Calculated properties

Crystal, Symmetry, Method, Calculated bandgap energy [eV]
CaHf7C4N4, R3m, LDA, 0.00